cubic MgYAuGa in F-43m (+2% strain along [110], no Poisson relaxation) was studied in DFT-HSE06 (remark: without LO-TO splitting), where its highest optical phonon frequency at Γ equals 211 cm^-1. Within Stillinger-Weber (force field), monoclinic CdZn3Hg2S5Se in Cm (remark: without LO-TO splitting) is found to have a highest optical phonon frequency at Γ of 448 cm^-1. monoclinic CdHgZn2Se4 in Cm (uniaxial strain ε = +2% along [100]) was studied in DFT-HSE06, where its a-axis lattice constant equals 15.79 angstrom, its lattice parameter b equals 4.158 angstrom, its lattice constant c equals 7.283 angstrom, its mass density equals 6.005 g/cm³, its avg. NN distance rNN equals 2.526 angstrom and its smallest first-neighbour distance of cadmium equals 2.638 angstrom. Within DFT (LDA), cubic WAl3 in Pm-3m is found to have a near-Fermi-level density of states (DOS, window half-width ≈ 0.2 eV) of 0.771 states/eV per atom and a mean carrier speed at the Fermi energy of 4.101 10⁵ m/s. Experiment gives unstrained YGe (Cmcm) a band gap of 0 eV (metallic, no gap). Within DFT-PBEsol, CrB-type YGe in Cmcm (-0.8% equibiaxial strain in (001)) is found to have a calculated band gap of 0.00 eV. tetragonal PdFeOTe in P4/nmm was studied in MACE-MPA-0 (machine-learned potential) (remark: doubtful: this method may have relaxed the cell to another structure than the given one), where its modulus of rigidity (Hill average) equals 22.76 GPa and its VRH Young's modulus equals 63.04 GPa. tetragonal HfIr2Si2 in I4/mmm was studied in DFT-r2SCAN (remark: without LO-TO splitting), where its highest optical phonon frequency at Γ equals 590 cm^-1. Within DFT-PBEsol, BePbS2 in Pmc21 (remark: without LO-TO splitting) is found to have a highest optical phonon frequency at Γ of 569 cm^-1. tetragonal LaAg2Al2 in I4/mmm (at a pressure of 3 GPa) was studied in HSEsol, where its lowest zone-centre optic mode frequency (negative when imaginary) equals 61.80 cm^-1. Within DFT-HSE06, orthorhombic Ac2Lu2TeS5 in Amm2 is found to have a mass density of 6.862 g/cm³, an avg. NN distance rNN of 2.771 angstrom, an a-axis lattice constant of 10.32 angstrom, a lattice parameter b of 4.000 angstrom, a lattice constant c of 12.81 angstrom and a S–neighbour distance averaged over the 2 closest atoms of 2.705 angstrom. LaTi2PdAu in I4mm was studied in vdW-DF-cx, where its near-Fermi-level density of states (DOS, window half-width ≈ 0.2 eV) equals 1.345 states/eV per atom. tetragonal Ag2ZnGa in I-4m2 was studied in DFT (LDA) (remark: doubtful: it includes the strain energy of another functional's geometry), where its heat of formation equals -0.01 eV atom⁻¹. Within DFT-r2SCAN, rhombohedral LaPtCu2 in R3m (in the LaNiCu2 lattice) is found to have a near-Fermi-level density of states (DOS, window half-width ≈ 0.2 eV) of 0.395 states/eV per atom and a mean carrier speed at the Fermi energy of 4.818 10⁵ m/s. tetragonal ZrAuGa2 in P4/mmm was studied in PET-MAD-S 1.6 (machine-learned potential), where its cell volume per atom equals 17.4 Å³/atom. monoclinic LiReCl6 in C2/m was studied in rVV10, where its heat of formation equals -1.10 eV atom⁻¹. Within DFT-r2SCAN, orthorhombic K3RbCl4 in Cmmm is found to have a heat of formation of -2.23 eV atom⁻¹. Within DFT (LDA), monoclinic TaNb3S8 in C2/m is found to have a cell volume per atom of 17.6 Å³/atom. Within DFT-r2SCAN, monoclinic Sn2Ge2S2TeSe in Pm is found to have a calculated band gap of 0.94 eV. tetragonal Zr4CuPdAs6 in I-42m was studied in DFT-r2SCAN, where its heat of formation equals -0.88 eV atom⁻¹. rhombohedral TaNbMo2C3 in R3m was studied in PET-MAD-S 1.6 (machine-learned potential) (remark: without LO-TO splitting), where its highest optical phonon frequency at Γ equals 690 cm^-1. TiVMo2O6 in R3 was studied in DFT-r2SCAN (remark: doubtful; without LO-TO splitting), where its highest optical phonon frequency at Γ equals 606 cm^-1. tetragonal CsKRb2Mg4Sb4 in I4mm was studied in PET-OMAD-S (machine-learned potential), where its K0 equals 21 GPa. Within optB88-vdW, HfTi2S3Se2Te in Cm (remark: doubtful: it includes the strain energy of another functional's geometry) is found to have a mixing energy relative to Hf3S3Se2Te and Ti3S3Se2Te in the Cm structure of -1.102 meV/atom. In experiments on PtS (P42/mmc), the formation enthalpy is -83.1 kJ/mol, or -0.431 eV/atom (cooperite (B17), 298 K). tetragonal PtS in P4_2/mmc was studied in RPA@r2SCAN, where its heat of formation equals -0.50 eV atom⁻¹. cubic Ba2AuBi in Fm-3m was studied in DFT-HSE06, where its mass density equals 7.725 g/cm³, its avg. NN distance rNN equals 3.622 angstrom, its a-axis lattice constant equals 8.365 angstrom and its mean distance between the bismuth site and the 8 closest atoms equals 3.622 angstrom. triclinic Cd2PbS2Se in P1 was studied in DFT-PBEsol, where its heat of formation equals -0.52 eV atom⁻¹. Within PBEsol+D3(BJ), rhombohedral ZnGeO3 in R-3c is found to have a calculated minimum vertical band gap of 1.405 eV. Within PBEsol+SOC, Sm2ZnGa in P4/mmm is found to have a calculated band gap of 0.00 eV. Within DFT-HSE06, cubic K2WO4 in Fd-3m is found to have a calculated minimum vertical band gap of 6.656 eV. Within DFT-r2SCAN, triclinic Ca4SnN4 in P-1 (remark: doubtful) is found to have a reciprocal of the direction-averaged inverse hole effective mass of 3.157 mₑ. Within SCAN+rVV10, tetragonal KRbGa2Te4 in I422 is found to have a reciprocal of the direction-averaged inverse hole effective mass of 0.616 mₑ and a mixing energy relative to RbGaTe2 and KGaTe2 in the I4/mcm structure of 2.805 meV/atom. K2ThGeSeS3 in Pm was studied in DFT-r2SCAN (remark: doubtful), where its reciprocal of the direction-averaged inverse hole effective mass equals 0.684 mₑ.